Simulation summary

Calculations on gaseous AlI3 in the saturated vapor over solid Al2I6 (P21/c molecular crystal with 2 formula units in the primitive unit cell) with rev-vdW-DF2 (remark: this method missed its lab check on differences between like compounds; melting and decomposition are ignored; a very soft mode may overstate the entropy and pressure; this functional's sublimation energies depend on the pseudopotentials) yield a mole fraction in the saturated vapor at a total pressure of 1 Torr of 0.20.